Computed values

Q: What does r2SCAN give for tetragonal Sc2TiZnN (space group P4/mmm, No. 123)?
A: The energy of formation is -1.05 eV/atom.

Task: estimate the PET-MAD-S 1.6+D3(BJ) (machine-learned potential) result for tetragonal Ba2SrNBi (space group P4/mmm, No. 123).
Answer: energy of formation -1.06 eV/atom

Task: estimate the revTPSS result for trigonal SnSi5 (space group P3m1, No. 156).
Answer: energy of formation 0.11 eV/atom

Task: estimate the PET-OMat-S (machine-learned potential) result for tetragonal Sr2Ca2Sb2S (space group I4/mmm, No. 139).
Answer: energy of formation -1.33 eV/atom

Task: estimate the BLYP result for trigonal TiRu2MoN4 (space group P3m1, No. 156) (remark: doubtful: it includes the strain energy of another functional's geometry).
Answer: energy of formation 0.01 eV/atom

Task: estimate the r2SCAN+rVV10 result for Au3InSb (space group P-6m2).
Answer: energy of formation 0.07 eV/atom

Task: estimate the PET-MAD-S 1.6 (machine-learned potential) result for HfTaPdSb3 (space group I212121).
Answer: energy of formation -0.34 eV/atom

Q: What does MACE-MPA-0 (machine-learned potential) give for rhombohedral Ba2CuAl2 (space group R-3m, No. 166)?
A: The energy of formation is -0.18 eV/atom.

Q: What does PBEsol give for hexagonal LiMgSb (space group P6_3mc, No. 186)?
A: The energy of formation is -0.51 eV/atom.

Task: estimate the MS2 result for trigonal KNaZn2As2 (space group P-3m1, No. 164) (remark: doubtful: it includes the strain energy of another functional's geometry).
Answer: energy of formation -0.42 eV/atom

Task: estimate the r2SCAN result for trigonal K2PbCl6 (potassium hexachloroplumbate(IV)) (space group P-3m1, No. 164).
Answer: energy of formation -1.50 eV/atom

Task: estimate the LDA result for RhCu3 (space group P-6m2).
Answer: energy of formation 0.07 eV/atom